Simulation summary

- intermetallic NbMo3 in P4/mmm, no. 123: PET-MAD-S 1.6 (machine-learned potential) GH 77.50 GPa, E_Hill 200.5 GPa, elastic modulus C11 259.7 GPa, elastic modulus C12 131.7 GPa, elastic modulus C13 96.21 GPa, elastic modulus C33 290.1 GPa
- γ-TiAl in P4/mmm, +3% biaxial strain in the (001) plane, other dimensions held: DFT-PBEsol resistivity–mean free path product in the basal plane 8.488 10⁻¹⁶ Ω m², ρλ figure of merit for c-axis transport 10.66 10⁻¹⁶ Ω m², E_strain 23.01 meV per atom, ⟨σ∥⟩ (tension positive) 7.166 GPa